HfMn2Na3S6 (C2/m, No. 12) by r2SCAN -> ΔHf -1.40 eV atom⁻¹
Cr3NPd (P-4m2, No. 115) by r2SCAN -> ΔHf -0.38 eV atom⁻¹
Sr6As3F (Cmc21) by r2SCAN+rVV10 -> ΔHf -1.56 eV atom⁻¹
MgPt6Sc5 (Immm, No. 71) by r2SCAN -> ΔHf -1.25 eV atom⁻¹
Ni2PdPt (Cmmm, No. 65) by r2SCAN -> ΔHf -0.06 eV atom⁻¹
Ba4PbTi3O12 (Im-3m) by r2SCAN -> ΔHf -3.02 eV atom⁻¹
IrP2 (P21/c, No. 14) by r2SCAN -> ΔHf -0.83 eV atom⁻¹
CuO8TbW2 (P-1, No. 2) by r2SCAN -> ΔHf -2.47 eV atom⁻¹
Ti2VFe5B2 (P4/mbm) by r2SCAN -> ΔHf -0.31 eV atom⁻¹
AcBr6Cs2Tl (P21/c, No. 14) by r2SCAN+rVV10 -> ΔHf -1.94 eV atom⁻¹
CdCsLiO7P2 (Pmc21, No. 26) by r2SCAN -> ΔHf -2.35 eV atom⁻¹
Fe2CoGa (F-43m) by r2SCAN -> ΔHf -0.12 eV atom⁻¹
Sr3Pd4Zn2 (C2/m) by r2SCAN -> ΔHf -0.62 eV atom⁻¹
MgMnSb (P4/nmm, No. 129) by r2SCAN -> ΔHf -0.31 eV atom⁻¹
Cu3Te2 (P4mm) by r2SCAN -> ΔHf -0.04 eV atom⁻¹
H6MnRb2 (Fm-3m, No. 225) by r2SCAN -> ΔHf -0.21 eV atom⁻¹